We ran HSE06 on Hf₂Zn intermetallic (space group I4/mmm) and found that its density of states within about 0.2 eV of the Fermi level is 0.539 states/eV per atom and its mean Fermi velocity is 4.952 10⁵ m/s.

We ran HSE06 on lutetium nickel borocarbide (LuNi₂B₂C) (space group I4/mmm) (ε = +1.5% along [001], all other strain components zero) and found that its density of states within about 0.2 eV of the Fermi level is 0.417 states/eV per atom, its energy relative to the unstrained cell is 1.915 meV/atom and its uniaxial stress, positive in tension is 4.364 GPa.